Calculated properties

compound  system  method  remark  workfunction [eV]
HfZrBi₂Br₂  2D sheet  DFT (PBEsol)  -  4.3
MoReSe₄  2D sheet, in-plane εxx = εyy = -0.75%  PW91  -  4.3
ZrSeTe  2D sheet, lattice fixed to that of MoSeTe  DFT (r2SCAN)  doubtful  5.1
MoSe2  sheet  DFT (PBE)  -  4.5
ReSSe  2D sheet  DFT (LDA)  -  4.5
SnSeTe  2D sheet, lattice fixed to that of WSeTe  DFT (r2SCAN)  -  5.4
CeLaTe₆  2D sheet, in-plane εxx = εyy = +0.5%  DFT (r2SCAN)  doubtful  5.0
VSnSe₄  2D sheet  DFT (PBE)  -  5.6
Sn2TeSSe2  sheet, +1.5% biaxial strain in its plane  DFT (PBE)  doubtful  5.2
TaMoS2Se2  sheet, +0.5% biaxial strain in its plane  DFT (PBEsol)  -  5.7
AlVTe4  sheet  hybrid DFT (HSE06)  not the ground state; doubtful: this k-mesh is coarse for a metal  4.8
TaWS₄  2D sheet, in-plane εxx = εyy = +1.5%  DFT (PBE)  -  5.9